DFT results

Crystal, Space group, Case, Functional, Remark, Result, measured
NbVO4(010) surface, P2_1/c, 7.1 Å film, GGA-PBE, -, electronic density of states near the Fermi level (within about 0.2 eV) 0.541 states/eV per atom; spin polarization near the Fermi level 66.00 %; largest atomic spin magnetic moment 1.592 Bohr magnetons, -
AlB3P4, P-43m, -, SevenNet-l3i5 (machine-learned potential), -, "Voigt–Reuss–Hill shear modulus 85.29 GPa; isotropic Young's modulus in the Voigt–Reuss–Hill (VRH) scheme 222.1 GPa; mixing enthalpy with respect to F-43m BP and F-43m AlP 155.8 meV atom⁻¹; Voigt-Reuss-Hill Poisson ratio ν_VRH 0.302; hardness (Vickers, empirical estimate) 12.88 GPa; aggregate compressional wave velocity VP 10.11 km s⁻¹", -
Zn6Hg4Te5SSe4, Pm, -, GGA-PBEsol, doubtful: it includes the strain energy of another functional's geometry, mixing enthalpy with respect to R3m Hg2Zn3S3Se2 and R3m Hg2Zn3Te3Se2 6.045 meV atom⁻¹, -
PtBaSb, P-6m2, -, r2SCAN meta-GGA, -, electronic density of states near the Fermi level (within about 0.4 eV) 0.610 states/eV per atom, -
hexagonal diamond Sn, P6_3/mmc, "substitutional As atom (AsSn), 1 in 36", DFT-LDA, -, electronic density of states near the Fermi level (within about 0.4 eV) 0.192 states/eV per atom, -
Al2CuAg, P4mm, "Au on the Ag site (AuAg), 1 in 8", PET-OMat-S (machine-learned potential), -, substitutional energy -0.5 eV, -
CsCl-type LaHg, Pm-3m, "(110) surface, 5.5 Å film", MACE-MPA-0 (machine-learned potential), -, surface formation energy 0.7 J/m^2, -
anti-CdCl2-type Cs2O(11-20) surface, -, 6.2 Å film, r2SCAN+D4, -, computed band gap 1.1 eV, bulk Cs2O (R-3m): band gap 2.0 eV (approximate)